DFT results

Task: estimate the PBEsol ΔSCF on r2SCAN+rVV10 geometries result for a surface O atom (bonded to Si, and to Sn of the adsorbate; 0.4 Å below the adsorbate-free surface's top heavy atom) beside the adsorbed product of the step O-Sn(NMe2)3* + H2O → O-Sn(NMe2)2(OH)* + HNMe2 (earlier: Sn(NMe2)4 binds at O-H and loses NMe2 as HNMe2) on α-cristobalite SiO2(101) with 4.9 single silanols per nm² (coverage 0.61 per nm²) (remark: its lab check passed, but had no case like this; the product may have lower forms).
Answer: O 1s XPS peak position on a binding-energy scale zeroed at the adsorbate-free surface's vacuum level and calibrated with one measured line 536.94 eV and ΔBE(O 1s) vs. the substrate peak -1.01 eV